Simulation summary

r2SCAN predicts that neutral interstitial boron ($\mathrm{B_{i}}$) in Zr$_{4}$Zn$_{3}$Al in No. 123 (vs. pure elements, 32 atoms/cell) has an E$_{f}$ of 0.1 eV.
optB88-vdW predicts that a neutral zinc self-interstitial ($\mathrm{Zn_{i}}$) in Mg$_{2}$Zn$_{4}$S$_{3}$Se$_{3}$ in No. 6 (vs. pure elements, 24 atoms/cell) (remark: doubtful: it includes the strain energy of another functional's geometry) has an E$_{f}$ of 3.1 eV.
PBEsol gives chromium incorporated on the beryllium sublattice ($\mathrm{Cr_{Be}}$) in zinc-blende beryllium selenide (1/27 substitution) a cell spin magnetic moment of 4.001 Bohr magnetons and a largest local magnetic moment (spin contribution) of 3.422 Bohr magnetons.
r2SCAN predicts that a neutral As vacancy (next to 4 Al) in InAl5As3Sb3 in P3m1 (36-atom cell, from the pure elements) has an E$_{f}$ of 4.2 eV.
r2SCAN+rVV10 predicts that a 2D sheet of ordered W$_{0.6}$Mo$_{0.4}$S$_{1.2}$Se$_{0.8}$ in No. 8 (thickness of 2 layers) has an ionisation energy of 5.4 eV.
PBEsol predicts that a (010) slab of Al$_{2}$GaPAs$_{2}$ in No. 44 (film 5.9 angstroms in thickness) has an ionisation energy of 5.3 eV.
PET-OMAD-S (machine-learned potential) gives strontium nitride hydride in No. 164 an elastic constant C$_{44}$ of 12.49 GPa, a ν (Hill average) of 0.243, a polycrystalline P-wave velocity of 4.082 km/s, a polycrystalline transverse sound velocity of 2.377 km/s and a Debye temperature (elastic) of 293.9 K.
r2SCAN gives the (100) surface of SrMgTiPt2 in I-4m2 (8.5 Å film) a density of electronic states g(E) within roughly 0.2 eV on either side of the Fermi level of 1.024 states/eV per atom.